DFT results

The reaction Si-O + HBr → Si-Br + H-O of one molecule with one Si-O bond in Si27C18O45H54 model of organosilicate glass (SiCOH) with a methyl-to-silicon ratio of 2:3 (at one 1.64 Å bond picked for a low product, with the attacked Si bonded to 3 O and 1 C, and the leaving O to 2 Si at an angle of 134° to the bond, in the product) was studied in r²SCAN+rVV10 (remark: the glass is a bond-switching model), where its Si–O distance (attacked atom to leaving atom) equals 4.09 Å, its Si···Br separation of the attacked centre and the guest molecule's Br equals 2.26 Å, its internuclear distance r from the transferred H to the Br of the attacking molecule equals 2.67 Å and its distance between the leaving-group oxygen and the transferring hydrogen equals 0.97 Å.

Within r²SCAN+rVV10, the reaction Si-O + HF → Si-F + H-O of one molecule with one Si-O bond in amorphous SiO2 of low density (at one 1.62 Å bond picked as typical, with the attacked Si bonded to 4 O, and the leaving O to 2 Si at an angle of 129° to the bond, in the product) (remark: the glass is a bond-switching model) is found to have a Si–O distance (attacked atom to leaving atom) of 3.00 Å, a Si···F separation of the attacked centre and the guest molecule's F of 1.59 Å, an internuclear distance r from the transferred H to the F of the attacking molecule of 2.04 Å and a distance between the leaving-group oxygen and the transferring hydrogen of 0.96 Å.

The reaction Si-O + H2O → Si-OH + H-O of one molecule with one Si-O bond in fluorosilicate glass (SiOF) with 7% F (modelled as Si36F8O68) (at one 1.63 Å bond picked for a low transition state and for a low product, with the attacked Si bonded to 4 O, and the leaving O to 2 Si at an angle of 123° to the bond, with the molecule beside it, before it reacts) was studied in r²SCAN+rVV10 (remark: the glass is a bond-switching model), where its Si–O distance (attacked atom to leaving atom) equals 1.62 Å, its Si···O separation of the attacked centre and the guest molecule's O equals 3.15 Å, its internuclear distance r from the transferred H to the O of the attacking molecule equals 0.97 Å and its distance between the leaving-group oxygen and the transferring hydrogen equals 3.42 Å.

Within r²SCAN+rVV10, the reaction Si-O + HF → Si-F + H-O of one molecule with one Si-O bond in borophosphosilicate glass with three B and two P to 14 Si (modelled as Si28B6P4O75) (at one 1.61 Å bond picked as typical, with the attacked Si bonded to 4 O, and the leaving O to 2 Si at an angle of 150° to the bond, with the molecule beside it, before it reacts) (remark: the glass is a bond-switching model) is found to have a Si–O distance (attacked atom to leaving atom) of 1.61 Å, a Si···F separation of the attacked centre and the guest molecule's F of 3.72 Å, an internuclear distance r from the transferred H to the F of the attacking molecule of 0.95 Å and a distance between the leaving-group oxygen and the transferring hydrogen of 2.71 Å.

The reaction Si-O + NH3 → Si-NH2 + H-O of one molecule with one Si-O bond in bridged organosilica glass (SiCOH) with 25% CH2 and 75% O bridges (simulated as Si32C16O48H32) (at one 1.62 Å bond picked for a low product, with the attacked Si bonded to 4 O, and the leaving O to 2 Si at an angle of 131° to the bond, in the product) was studied in r²SCAN+rVV10 (remark: the glass is a bond-switching model), where its Si–O distance (attacked atom to leaving atom) equals 3.13 Å, its Si···N separation of the attacked centre and the guest molecule's N equals 1.69 Å, its internuclear distance r from the transferred H to the N of the attacking molecule equals 4.95 Å and its distance between the leaving-group oxygen and the transferring hydrogen equals 0.97 Å.

Within r²SCAN+rVV10, the reaction Si-O + HCl → Si-Cl + H-O of one molecule with one Si-O bond in amorphous SiO2 containing one OH for every six silicon atoms (simulated as Si36O75H6) (at one 1.64 Å bond picked as typical, with the attacked Si bonded to 4 O, and the leaving O to 2 Si at an angle of 132° to the bond, in the product) (remark: the glass is a bond-switching model) is found to have a Si–O distance (attacked atom to leaving atom) of 3.11 Å, a Si···Cl separation of the attacked centre and the guest molecule's Cl of 2.01 Å, an internuclear distance r from the transferred H to the Cl of the attacking molecule of 3.57 Å and a distance between the leaving-group oxygen and the transferring hydrogen of 0.97 Å.

Within r²SCAN+rVV10, the reaction Si-O + HF → Si-F + H-O of one molecule with one Si-O bond in BSG (Si30B8O72, B:Si = 4:15) (at one 1.62 Å bond picked for a low transition state, with the attacked Si bonded to 4 O, and the leaving O to 2 Si at an angle of 130° to the bond, in the product) (remark: the glass is a bond-switching model; the attacked bond doesn't fully break) is found to have a Si–O distance (attacked atom to leaving atom) of 1.82 Å, a Si···F separation of the attacked centre and the guest molecule's F of 1.70 Å, an internuclear distance r from the transferred H to the F of the attacking molecule of 2.16 Å and a distance between the leaving-group oxygen and the transferring hydrogen of 1.01 Å.

Within r²SCAN+rVV10, the reaction Si-O + HBr → Si-Br + H-O of one molecule with one Si-O bond in amorphous Si2N2O (at one 1.64 Å bond picked as typical, with the attacked Si bonded to 1 O and 3 N, and the leaving O to 2 Si at an angle of 126° to the bond, in the product) (remark: a learned potential made the glass; other bonds change too) is found to have a Si–O distance (attacked atom to leaving atom) of 3.73 Å, a Si···Br separation of the attacked centre and the guest molecule's Br of 2.30 Å, an internuclear distance r from the transferred H to the Br of the attacking molecule of 2.75 Å and a distance between the leaving-group oxygen and the transferring hydrogen of 0.97 Å.

Within r²SCAN+rVV10, the reaction Si-O + NH3 → Si-NH2 + H-O of one molecule with one Si-O bond in amorphous silicon oxycarbide with 9% C and no H (modelled as Si42C10O64) (at one 1.67 Å bond picked for a low transition state, with the attacked Si bonded to 4 O, and the leaving O to 2 Si at an angle of 158° to the bond, in the product) (remark: the glass is a bond-switching model) is found to have a Si–O distance (attacked atom to leaving atom) of 2.87 Å, a Si···N separation of the attacked centre and the guest molecule's N of 1.74 Å, an internuclear distance r from the transferred H to the N of the attacking molecule of 1.50 Å and a distance between the leaving-group oxygen and the transferring hydrogen of 1.03 Å.

The reaction Si-O + HBr → Si-Br + H-O of one molecule with one Si-O bond in phosphosilicate glass with one P to eight Si (modelled as Si32P4O74) (at one 1.62 Å bond picked as typical, with the attacked Si bonded to 4 O, and the leaving O to 2 Si at an angle of 148° to the bond, with the molecule beside it, before it reacts) was studied in r²SCAN+rVV10 (remark: the glass is a bond-switching model), where its Si–O distance (attacked atom to leaving atom) equals 1.63 Å, its Si···Br separation of the attacked centre and the guest molecule's Br equals 4.07 Å, its internuclear distance r from the transferred H to the Br of the attacking molecule equals 1.43 Å and its distance between the leaving-group oxygen and the transferring hydrogen equals 2.41 Å.

Within r²SCAN+rVV10, the reaction Si-O + H2O → Si-OH + H-O of one molecule with one Si-O bond in SiOₓ (amorphous, x = 1.75, cell formula Si40O70) (at one 1.62 Å bond picked as typical, with the attacked Si bonded to 4 O, and the leaving O to 2 Si at an angle of 127° to the bond, in the product) (remark: the glass is a bond-switching model) is found to have a Si–O distance (attacked atom to leaving atom) of 2.82 Å, a Si···O separation of the attacked centre and the guest molecule's O of 1.61 Å, an internuclear distance r from the transferred H to the O of the attacking molecule of 3.20 Å and a distance between the leaving-group oxygen and the transferring hydrogen of 0.98 Å.

The reaction Si-O + NH3 → Si-NH2 + H-O of one molecule with one Si-O bond in MgSiO3 glass (at one 1.65 Å bond picked for a low transition state, with the attacked Si bonded to 4 O, and the leaving O to 1 Si and 2 Mg at angles of 93° and 113° to the bond, at the transition state) was studied in r²SCAN+rVV10 (remark: a learned potential made the glass; other bonds change too; the highest of 2 saddles), where its Si–O distance (attacked atom to leaving atom) equals 2.20 Å, its Si···N separation of the attacked centre and the guest molecule's N equals 1.83 Å, its internuclear distance r from the transferred H to the N of the attacking molecule equals 2.19 Å and its distance between the leaving-group oxygen and the transferring hydrogen equals 0.97 Å.

The reaction Si-O + H2O → Si-OH + H-O of one molecule with one Si-O bond in Zn2SiO4 glass (at one 1.6 Å bond picked for a low transition state, with the attacked Si bonded to 4 O, and the leaving O to 1 Si and 1 Zn at an angle of 109° to the bond, with the molecule beside it, before it reacts) was studied in r²SCAN+rVV10 (remark: a learned potential made the glass; other bonds change too), where its Si–O distance (attacked atom to leaving atom) equals 1.60 Å, its Si···O separation of the attacked centre and the guest molecule's O equals 3.40 Å, its internuclear distance r from the transferred H to the O of the attacking molecule equals 1.03 Å and its distance between the leaving-group oxygen and the transferring hydrogen equals 1.43 Å.

Within r²SCAN+rVV10, the reaction Si-O + HBr → Si-Br + H-O of one molecule with one Si-O bond in OSG (SiCOH) with one methyl group per Si atom (modeled as Si22C22O33H66) (at one 1.65 Å bond picked for a low product, with the attacked Si bonded to 3 O and 1 C, and the leaving O to 2 Si at an angle of 128° to the bond, in the product) (remark: the glass is a bond-switching model) is found to have a Si–O distance (attacked atom to leaving atom) of 3.79 Å, a Si···Br separation of the attacked centre and the guest molecule's Br of 2.25 Å, an internuclear distance r from the transferred H to the Br of the attacking molecule of 2.61 Å and a distance between the leaving-group oxygen and the transferring hydrogen of 0.97 Å.